Calculated properties

## reaction [TeF3(OH)(H2O)] + HF ⇌ [TeF4(H2O)] + H2O in aqueous solution
ωB97M-V/SMD//B3LYP-D4 with 12 explicit outer waters results
remark: not checked against measurements, and ωB97M-V/SMD's mean absolute error on binding constants is 2.5 log units
log10 of the equilibrium constant at 25 °C: -0.6
standard Gibbs energy of reaction at 25 °C: 3.7 kJ/mol

## ligand substitution [Zr(OH)2(H2O)6]²⁺ + C10H16N2O8 ⇄ [Zr(C10H14N2O8)(H2O)2]²⁺ + 6 H2O in aqueous medium, ligand, in any protonation state: ethylenediaminetetraacetate
PBE0-D3(BJ)/SMD//B3LYP-D4 with 12 explicit outer waters results
remark: not checked against measurements, and ωB97M-V/SMD's mean absolute error on binding constants is 2.5 log units; a species often fell apart among outer waters
log10 of the equilibrium constant at 25 °C: 20.5

## solution equilibrium [WO4]^2- + C9H7NO <=> [WO3(C9H6NO)(OH)]^2- with water as the solvent, ligand, in any protonation state: 8-hydroxyquinolinate
ωB97M-V/SMD//B3LYP-D4 with 12 explicit outer waters results
remark: not checked against measurements, and ωB97M-V/SMD's mean absolute error on binding constants is 2.5 log units
log10 of the equilibrium constant at 25 °C: 5.1
standard Gibbs energy of reaction at 25 °C: -28.9 kJ/mol

## reaction [Zr(OH)4(H2O)2] + C7H6O2 ⇌ [Zr(C7H5O2)(OH)3(H2O)2] + H2O in aqueous solution, ligand, in any protonation state: benzoate
r²SCAN-D4/SMD//B3LYP-D4 with no outer waters results
remark: not checked against measurements, and ωB97M-V/SMD's mean absolute error on binding constants is 9.3 log units
log10 of the equilibrium constant at 25 °C: 6.2

## [Hf(OH)4(H2O)2](aq) + C6H15NO3 ⇌ [Hf(C6H12NO3)(OH)(H2O)2](aq) + 3 H2O, ligand, in any protonation state: triethanolamine
r²SCAN-D4/SMD//B3LYP-D4 with 12 explicit outer waters results
remark: not checked against measurements, and ωB97M-V/SMD's mean absolute error on binding constants is 2.5 log units
log10 of the equilibrium constant at 25 °C: 7.7

## reaction [NbO(C2O4)(OH)(H2O)2] + C2H2O4 ⇌ [NbO(C2HO4)(C2O4)(H2O)2] + H2O in aqueous solution, ligand, in any protonation state: oxalate
ωB97M-V/SMD//B3LYP-D4 with no outer waters results
remark: not checked against measurements, and ωB97M-V/SMD's mean absolute error on binding constants is 9.3 log units
log10 of the equilibrium constant at 25 °C: 0.4
standard Gibbs energy of reaction at 25 °C: -2.3 kJ/mol

## the aqueous equilibrium [B(H3SiO4)(OH)2] + H4SiO4 ⇌ [B(H3SiO4)2(OH)] + H2O, ligand, in any protonation state: silicate
DLPNO-CCSD(T)/CBS//B3LYP-D4 plus ωB97M-V/SMD solvation with no outer waters results
remark: not checked against measurements, and ωB97M-V/SMD's mean absolute error on binding constants is 9.3 log units
log10 of the equilibrium constant at 25 °C: -2.5

## the aqueous equilibrium [TiO(OH)4]²⁻ + C6H6O3 ⇌ [TiO(C6H5O3)(OH)3]²⁻ + H2O, ligand, in any protonation state: maltolate
r²SCAN-D4/SMD//B3LYP-D4 with 12 explicit outer waters results
remark: not checked against measurements, and ωB97M-V/SMD's mean absolute error on binding constants is 2.5 log units
log10 of the equilibrium constant at 25 °C: 6.7

## substitution step from [WO2(HPO4)(OH)(H2O)2]⁻ to [WO2(H2PO4)2(OH)(H2O)]⁻ in water (H3PO4 consumed, H2O released), ligand, in any protonation state: phosphate
ωB97M-V/SMD//B3LYP-D4 with 12 explicit outer waters plus a DLPNO-CCSD(T) correction found without them results
remark: not checked against measurements, and ωB97M-V/SMD's mean absolute error on binding constants is 2.5 log units
log10 of the equilibrium constant at 25 °C: -1.4

## [Hf(OH)4(H2O)2](aq) + C6H9N3O2 ⇌ [Hf(C6H8N3O2)(OH)3(H2O)](aq) + 2 H2O, ligand, in any protonation state: L-histidinate
ωB97M-V/SMD//B3LYP-D4 with 12 explicit outer waters results
remark: not checked against measurements, and ωB97M-V/SMD's mean absolute error on binding constants is 2.5 log units
log10 of the equilibrium constant at 25 °C: 3.2
standard Gibbs energy of reaction at 25 °C: -18.1 kJ/mol